With r2SCAN+U, we obtain for rhombohedral Zn2Fe3CrO8 (#166) a max. atomic moment of 4.01 μ_B, a magnetization of 0.94 T and an energy advantage of parallel spin alignment over the best alternative arrangement of -28 meV per magnetic atom.